First-principles data

Q: What does scalar-relativistic r2SCAN give for an isolated pair of neutral Rh and Ba atoms (lowest electronic state found, spin-unrestricted)?
A: The net number of unpaired spins (1.4 Å apart) is 1, the net number of unpaired spins (1.5 Å apart) is 1, the net number of unpaired spins (1.6 Å apart) is 1, the net number of unpaired spins (1.8 Å apart) is 1, the net number of unpaired spins (2 Å apart) is 1 and the net number of unpaired spins (2.2 Å apart) is 1.

Task: estimate the rev-vdW-DF2 result for an ordered monolayer of the carboxylic acid C3H6O2 (R-COOH → RCOO* + H*, R = ethyl, H* on a surface anion) on bare monoclinic WO3(001) (3.69 molecules per nm², 2 per cell) (remark: protons moved, so the layer isn't quite the equation's product).
Answer: mean number of bonds to the surface 1 per molecule and mean bond length from the molecule's O to the surface's W 2.23 Å

Q: What does a mean-field microkinetic model on RPBE//rev-vdW-DF2 (worse than guessing on published processes) give for the CoH(PF3)4/AlH3(N(CH3)3) thermal ALD process for CoAl on Al/Co-terminated CoAl(110) (doses: 10 Pa for 2 s then 100 Pa for 10 s, with 5 s purges) (remark: this model missed its lab check; growth from the precursor alone may be false; the cycles deposit an excess of the co-reactant's metal, with solid C favoured; the co-reactant alone keeps depositing its own metal)?
A: The net Al growth per cycle (300 °C) is 2.1e+06 atoms/nm², the net Co growth per cycle (300 °C) is 0.00 atoms/nm², the net Al growth per cycle (400 °C) is 1.1e+07 atoms/nm² and the net Co growth per cycle (400 °C) is 0.00 atoms/nm².

Q: What does r2SCAN meta-GGA give for the S_O defect in α-aluminium oxide (spin state with total moment 1 μB for defect charge +3 and 0 μB for defect charge +2, metastable form of the defect at charge +3) (remark: one charge is never the lowest (negative U); one charge would lose its carrier to a band; such energies were too low in their lab check)?
A: The vertical emission energy if radiative (electron capture at charge +3) is 5.79 eV and the vertical photoionization energy (hole release from charge +3) is 1.36 eV.

Task: estimate the optB88-vdW//rev-vdW-DF2 result for the reaction 2 Ni(Me-amd)2(g) + SiH3Cl(g) → Ni2Si(s) + 3 HMe-amd(g) + CH3NCCH2(g) + HCN(g) + H2(g) + HCl(g) (HMe-amd: N,N'-dimethylacetamidine, Me-amd: N,N'-dimethylacetamidinate) (remark: this method missed its lab check, putting depositions too far uphill).
Answer: electronic reaction energy 0.37 eV, reaction free energy with each gas at 1 bar (200 °C) -2.62 eV, reaction free energy with each gas at 1 bar (300 °C) -3.20 eV and reaction free energy with each gas at 1 bar (400 °C) -3.78 eV

Q: What does r2SCAN meta-GGA give for an O atom (bonded to 1 In and 2 Ga; 3.67 Å from the defect) at interstitial H (charge -1; as a hydroxyl; nearest metals Ga at 2.4 Å, In at 2.6 Å, Ga at 2.6 Å, In at 3.0 Å and Zn at 3.1 Å) in amorphous In-Ga-Zn oxide (In:Ga:Zn = 2:3:1) (remark: such values missed their lab check; a learned potential made the glass; metals trap two of the electrons, and in HSE06 such forms are almost never as stable as charge +1)?
A: The quadrupole coupling C_Q of ¹⁷O is 5.49 MHz and the field-gradient asymmetry η is 0.28.

Task: estimate the PBE0-D3(BJ)//ωB97X-D3(BJ) result for the pre-abstraction complex for RhCl(PF3)2 + SiH3 → Rh(PF3)2 + SiH3Cl (gas phase) (multiplicity = 2) (remark: not checked against measurements).
Answer: enthalpy at 298 K relative to the separated reactants -180.7 kJ/mol

Q: What does B2GP-PLYP-D3(BJ)//ωB97X-D3(BJ) give for the gas-phase dissociative ionization e⁻ + WPhCl5 → WCl5⁺ + Ph + 2 e⁻ (remark: not checked against measurements)?
A: The thermochemical threshold energy at 0 K is 10.23 eV.

Task: estimate the r2SCAN meta-GGA result for (O2)_i in low-density a-InGaZnO4 (ρ = 4.75 g cm⁻³) (charge -1, as a superoxide ion, with O bonded to Zn at 2.00 Å, and O bonded to Zn at 2.05 Å) (remark: a learned potential made the glass; in a larger cell the conduction band may take its electrons).
Answer: O-O bond length 1.324 Å, highest harmonic wavenumber of the defect's atoms, with the host held 1202 cm-1 and mean Bader charge of that O -0.37 e

Q: What does harmonic transition-state theory on r2SCAN+rVV10//rev-vdW-DF2 give for the decomposition of surface-bound PH2 to surface-bound PH and hydrogen adatom on Mo(110) (remark: the same calculation in rev-vdW-DF2 missed its lab check on barriers)?
A: The log10 of the forward rate constant in s⁻¹ (200 °C) is 13.0, the log10 of the forward rate constant in s⁻¹ (300 °C) is 13.1, the log10 of the forward rate constant in s⁻¹ (400 °C) is 13.1 and the log10 of the backward rate constant in s⁻¹ (300 °C, per site at unit coverages) is 2.9.

Q: What does rev-vdW-DF2 give for tantalum(IV) oxide (space group I4_1/a) (remark: not checked against measurements)?
A: The harmonic free energy of formation at 200 °C (from solid Ta and O2 gas at 1 bar) is -2.442 eV/atom, the harmonic free energy of formation at 300 °C (from solid Ta and O2 gas at 1 bar) is -2.380 eV/atom and the harmonic free energy of formation at 400 °C (from solid Ta and O2 gas at 1 bar) is -2.319 eV/atom.

Q: What does rev-vdW-DF2//r2SCAN+rVV10 give for hydroxylated monoclinic HfO2(001), with 7.6 bridging OH per nm², after replacing 1.9 OH per nm² by Br (1.05 nm² cell)?
A: The shift of the vacuum level from the unmodified surface (against the potential deep in the slab) is 0.47 eV.

Q: What does RPBE on rescaled r2SCAN geometries give for a suspended 0.61 nm diameter [2-1-10]-oriented nanowire of tantalum mononitride (space group P-6m2) (Ta4N4 per period, 8 atoms in total)?
A: The largest atomic magnetic moment is 0.32 μB, the lowest atomic magnetic moment (negative if opposed to the largest) is -0.32 μB and the net sum of the atomic magnetic moments (per 8-atom cell) is 0.00 μB.

Q: What does r2SCAN ΔSCF on r2SCAN+rVV10 geometries give for a C atom (bonded to H and 2 C, and to Co of the surface; one of 2 alike) of intact adsorbed pyrrole on clean Co(0001) surface (adsorbate coverage of 1.19 per nm²) (remark: its lab check passed, but had no case like this)?
A: The core-level C 1s binding energy (from the Fermi level, calibrated to one measured line) is 284.39 eV.

Task: estimate the PBEsol on rescaled r2SCAN geometries result for a suspended 1.28 nm diameter [001]-oriented nanowire of moly disilicide (space group I4/mmm) (longitudinal transport at 300 K, one 75-atom Mo25Si50 unit per period) (remark: not checked against measurements; functionals differ widely on its moments; its moments gain little, and may vanish with more k-points; the k-mesh may miscount a channel).
Answer: ballistic conductance 6.63 G₀, ballistic conductance per cross-sectional area 0.403 ×10¹⁵ S/m², ratio to the bulk's ballistic conductance per area 2.86 and ratio to the bulk's conductivity (at the same constant relaxation time) 1.76

Task: estimate the r2SCAN with semicore states result for an O atom (bonded to 1 In and 3 Zn at 1.84 to 2.21 Å) in a-In–Ga–Zn–O with cation ratio In:Ga:Zn = 5:1:3 (quenched, defect-free, sample ID 1) (remark: such values missed their lab check; a learned potential made the glass).
Answer: quadrupole coupling C_Q of ¹⁷O -2.43 MHz